{"compound": "4H-SiC", "system": "Ca-for-Si substitution, ground-state configuration in each charge state", "method": "DFT-HSE06", "remark": "not checked against measurements", "lowest principal elastic dipole moment at charge -1 and EF = Ev (positive sign: defect expands the lattice) [eV]": 18.6, "middle principal elastic dipole moment at charge -1, Fermi level at VBM (sign convention: positive expands the crystal) [eV]": 21.0, "largest elastic dipole eigenvalue at charge -1, Fermi energy at the valence-band maximum (positive if the lattice expands) [eV]": 21.4}
{"compound": "m-HfO2", "system": "Ir-for-Hf substitution, ground-state configuration in each charge state", "method": "DFT-HSE06", "remark": "not checked against measurements", "lowest principal elastic dipole moment at charge -1 and EF = Ev (positive sign: defect expands the lattice) [eV]": -7.0, "middle principal elastic dipole moment at charge -1, Fermi level at VBM (sign convention: positive expands the crystal) [eV]": 0.1, "largest elastic dipole eigenvalue at charge -1, Fermi energy at the valence-band maximum (positive if the lattice expands) [eV]": 6.3}
{"compound": "corundum (Al2O3)", "system": "F-C pair (F_O–C_Al), ground-state configuration in each charge state", "method": "DFT-HSE06", "remark": "the supercell may bias an open shell's anisotropy; not checked against measurements", "lowest principal elastic dipole moment at charge +1 and EF = Ev (positive sign: defect expands the lattice) [eV]": -8.4, "middle principal elastic dipole moment at charge +1, Fermi level at VBM (sign convention: positive expands the crystal) [eV]": -7.2, "largest elastic dipole eigenvalue at charge +1, Fermi energy at the valence-band maximum (positive if the lattice expands) [eV]": 14.7}
{"compound": "α-MoSi2", "space_group": "I4/mmm", "system": "Sb on Si's site", "method": "DFT-r2SCAN", "remark": "not checked against measurements", "P_min, lowest principal value of the elastic dipole tensor Pij (P > 0 for expansion) [eV]": 12.3, "intermediate eigenvalue of the elastic dipole tensor (positive for lattice expansion) [eV]": 13.4, "maximum eigenvalue of the elastic dipole tensor Pij (positive = expansive) [eV]": 13.4}
{"compound": "alpha-GaN", "system": "F-Li pair (F_i–Li_Ga), ground-state configuration in each charge state", "method": "DD-r²SCAN", "remark": "the pair may not be bound; not checked against measurements", "lowest principal elastic dipole moment at charge -3 and EF = Ev (positive sign: defect expands the lattice) [eV]": 11.9, "middle principal elastic dipole moment at charge -3, Fermi level at VBM (sign convention: positive expands the crystal) [eV]": 13.0, "largest elastic dipole eigenvalue at charge -3, Fermi energy at the valence-band maximum (positive if the lattice expands) [eV]": 21.3}
{"compound": "sinoite (Si2N2O)", "system": "vacancy-O pair (V_Si–O_N), ground-state configuration in each charge state", "method": "DFT-HSE06", "remark": "not checked against measurements", "lowest principal elastic dipole moment at charge -1 and EF = Ev (positive sign: defect expands the lattice) [eV]": -28.9, "middle principal elastic dipole moment at charge -1, Fermi level at VBM (sign convention: positive expands the crystal) [eV]": 0.7, "largest elastic dipole eigenvalue at charge -1, Fermi energy at the valence-band maximum (positive if the lattice expands) [eV]": 3.5}
{"compound": "quartz (SiO2)", "space_group": "P3_221", "system": "P-for-O substitution, ground-state configuration in each charge state", "method": "DFT-HSE06", "remark": "not checked against measurements", "lowest principal elastic dipole moment at charge -1 and EF = Ev (positive sign: defect expands the lattice) [eV]": 0.4, "middle principal elastic dipole moment at charge -1, Fermi level at VBM (sign convention: positive expands the crystal) [eV]": 5.1, "largest elastic dipole eigenvalue at charge -1, Fermi energy at the valence-band maximum (positive if the lattice expands) [eV]": 11.6}
{"compound": "β-Si3N4", "space_group": "P6_3/m", "system": "C-for-Si substitution, ground-state configuration in each charge state", "method": "DFT-HSE06", "remark": "the supercell may bias an open shell's anisotropy; not checked against measurements", "lowest principal elastic dipole moment at charge +1 and EF = Ev (positive sign: defect expands the lattice) [eV]": -22.3, "middle principal elastic dipole moment at charge +1, Fermi level at VBM (sign convention: positive expands the crystal) [eV]": -7.7, "largest elastic dipole eigenvalue at charge +1, Fermi energy at the valence-band maximum (positive if the lattice expands) [eV]": 5.3}
{"compound": "anatase TiO2", "system": "Sn-for-Ti substitution, ground-state configuration in each charge state", "method": "DD-r²SCAN", "remark": "not checked against measurements", "lowest eigenvalue of the elastic dipole tensor in charge state 0 (positive for lattice expansion) [eV]": 9.0, "intermediate eigenvalue of the elastic dipole tensor in charge state 0 (positive for lattice expansion) [eV]": 9.1, "maximum eigenvalue of the elastic dipole tensor Pij for q = 0 (positive = expansive) [eV]": 9.1}
{"compound": "wurtzite AlN", "space_group": "P6_3mc", "system": "H-Li pair (H_i–Li_Al), ground-state configuration in each charge state", "method": "DD-r²SCAN", "remark": "not checked against measurements", "lowest principal elastic dipole moment at charge -1 and EF = Ev (positive sign: defect expands the lattice) [eV]": 1.3, "middle principal elastic dipole moment at charge -1, Fermi level at VBM (sign convention: positive expands the crystal) [eV]": 10.8, "largest elastic dipole eigenvalue at charge -1, Fermi energy at the valence-band maximum (positive if the lattice expands) [eV]": 10.8}
{"compound": "alpha-Ti", "system": "O in an interstitial position, most stable configuration on the diffusion path", "method": "DFT-PBEsol", "remark": "this method missed its lab check", "P_min, lowest principal value of the elastic dipole tensor Pij (P > 0 for expansion) [eV]": 2.4, "intermediate eigenvalue of the elastic dipole tensor (positive for lattice expansion) [eV]": 2.4, "maximum eigenvalue of the elastic dipole tensor Pij (positive = expansive) [eV]": 4.1}
{"compound": "indium gallium zinc oxide (InGaZnO4)", "space_group": "P2/m", "system": "F-Mg pair (F_i–Mg_Zn), cation-ordered phase, lowest-total-energy configuration at each defect charge", "method": "DFT-HSE06", "remark": "not checked against measurements", "lowest principal elastic dipole moment at charge -1 and EF = Ev (positive sign: defect expands the lattice) [eV]": 1.3, "middle principal elastic dipole moment at charge -1, Fermi level at VBM (sign convention: positive expands the crystal) [eV]": 10.0, "largest elastic dipole eigenvalue at charge -1, Fermi energy at the valence-band maximum (positive if the lattice expands) [eV]": 13.0}
{"compound": "Mo", "space_group": "Im-3m", "system": "interstitial B, in the lowest form on its migration path", "method": "DFT-PBEsol", "remark": "this method missed its lab check", "P_min, lowest principal value of the elastic dipole tensor Pij (P > 0 for expansion) [eV]": 11.4, "intermediate eigenvalue of the elastic dipole tensor (positive for lattice expansion) [eV]": 11.4, "maximum eigenvalue of the elastic dipole tensor Pij (positive = expansive) [eV]": 27.1}
{"compound": "hafnon (HfSiO4)", "system": "Ti-for-Hf substitution, ground-state configuration in each charge state", "method": "DD-r²SCAN", "remark": "the supercell may bias an open shell's anisotropy; not checked against measurements", "lowest principal elastic dipole moment at charge -2 and EF = Ev (positive sign: defect expands the lattice) [eV]": 7.7, "middle principal elastic dipole moment at charge -2, Fermi level at VBM (sign convention: positive expands the crystal) [eV]": 10.0, "largest elastic dipole eigenvalue at charge -2, Fermi energy at the valence-band maximum (positive if the lattice expands) [eV]": 14.5}
{"compound": "ordered Hf0.5Zr0.5O2", "space_group": "Pc", "system": "vacancy-W pair (V_Zr–W_Hf), ordered alloy, ground-state structure in each charge state", "method": "DD-r²SCAN", "remark": "not checked against measurements", "lowest principal elastic dipole moment at charge -2 and EF = Ev (positive sign: defect expands the lattice) [eV]": 3.3, "middle principal elastic dipole moment at charge -2, Fermi level at VBM (sign convention: positive expands the crystal) [eV]": 8.0, "largest elastic dipole eigenvalue at charge -2, Fermi energy at the valence-band maximum (positive if the lattice expands) [eV]": 11.3}
{"compound": "monoclinic Ga2O3", "system": "Sc-for-Ga substitution, ground-state configuration in each charge state", "method": "DD-r²SCAN", "remark": "not checked against measurements", "lowest eigenvalue of the elastic dipole tensor in charge state 0 (positive for lattice expansion) [eV]": 6.9, "intermediate eigenvalue of the elastic dipole tensor in charge state 0 (positive for lattice expansion) [eV]": 7.9, "maximum eigenvalue of the elastic dipole tensor Pij for q = 0 (positive = expansive) [eV]": 8.6}
{"compound": "c-Si", "system": "In-Ga pair (In_Si–Ga_Si), ground-state configuration in each charge state", "method": "DFT-r2SCAN", "lowest principal elastic dipole moment at charge -1 and EF = Ev (positive sign: defect expands the lattice) [eV]": 3.4, "middle principal elastic dipole moment at charge -1, Fermi level at VBM (sign convention: positive expands the crystal) [eV]": 11.2, "largest elastic dipole eigenvalue at charge -1, Fermi energy at the valence-band maximum (positive if the lattice expands) [eV]": 11.2}
{"compound": "monoclinic ZrO2", "space_group": "P2_1/c", "system": "Pb-for-Zr substitution, ground-state configuration in each charge state", "method": "DD-r²SCAN", "remark": "the supercell may bias an open shell's anisotropy; not checked against measurements", "lowest principal elastic dipole moment at charge +1 and EF = Ev (positive sign: defect expands the lattice) [eV]": 2.5, "middle principal elastic dipole moment at charge +1, Fermi level at VBM (sign convention: positive expands the crystal) [eV]": 6.6, "largest elastic dipole eigenvalue at charge +1, Fermi energy at the valence-band maximum (positive if the lattice expands) [eV]": 10.3}
{"compound": "hcp Ru", "system": "F in an interstitial position, most stable configuration on the diffusion path", "method": "DFT-PBEsol", "remark": "this method missed its lab check", "P_min, lowest principal value of the elastic dipole tensor Pij (P > 0 for expansion) [eV]": 24.0, "intermediate eigenvalue of the elastic dipole tensor (positive for lattice expansion) [eV]": 24.0, "maximum eigenvalue of the elastic dipole tensor Pij (positive = expansive) [eV]": 37.8}
{"compound": "bixbyite In2O3", "space_group": "Ia-3", "system": "C-Al pair (C_O–Al_In), ground-state configuration in each charge state", "method": "DFT-r2SCAN", "remark": "not checked against measurements", "lowest principal elastic dipole moment at charge +4 and EF = Ev (positive sign: defect expands the lattice) [eV]": 10.4, "middle principal elastic dipole moment at charge +4, Fermi level at VBM (sign convention: positive expands the crystal) [eV]": 14.8, "largest elastic dipole eigenvalue at charge +4, Fermi energy at the valence-band maximum (positive if the lattice expands) [eV]": 24.2}
{"compound": "sphalerite (ZnS)", "system": "H-Cl pair (H_i–Cl_S), ground-state configuration in each charge state", "method": "DFT-HSE06", "remark": "not checked against measurements", "lowest eigenvalue of the elastic dipole tensor in charge state 0 (positive for lattice expansion) [eV]": 0.0, "intermediate eigenvalue of the elastic dipole tensor in charge state 0 (positive for lattice expansion) [eV]": 6.4, "maximum eigenvalue of the elastic dipole tensor Pij for q = 0 (positive = expansive) [eV]": 6.4}
{"compound": "C", "space_group": "Fd-3m", "system": "Al-vacancy complex (V_C–Al_C), ground-state configuration in each charge state", "method": "DFT-HSE06", "lowest eigenvalue of the elastic dipole tensor in charge state 0 (positive for lattice expansion) [eV]": -5.6, "intermediate eigenvalue of the elastic dipole tensor in charge state 0 (positive for lattice expansion) [eV]": 20.2, "maximum eigenvalue of the elastic dipole tensor Pij for q = 0 (positive = expansive) [eV]": 28.0}
{"compound": "B31 NiSi", "system": "As-for-Si substitution", "method": "DFT-PBEsol", "remark": "not checked against measurements", "P_min, lowest principal value of the elastic dipole tensor Pij (P > 0 for expansion) [eV]": 3.3, "intermediate eigenvalue of the elastic dipole tensor (positive for lattice expansion) [eV]": 4.4, "maximum eigenvalue of the elastic dipole tensor Pij (positive = expansive) [eV]": 4.5}
{"compound": "zincite (ZnO)", "system": "P-for-O substitution, ground-state configuration in each charge state", "method": "DFT-HSE06", "remark": "not checked against measurements", "lowest principal elastic dipole moment at charge -1 and EF = Ev (positive sign: defect expands the lattice) [eV]": 12.3, "middle principal elastic dipole moment at charge -1, Fermi level at VBM (sign convention: positive expands the crystal) [eV]": 12.3, "largest elastic dipole eigenvalue at charge -1, Fermi energy at the valence-band maximum (positive if the lattice expands) [eV]": 13.0}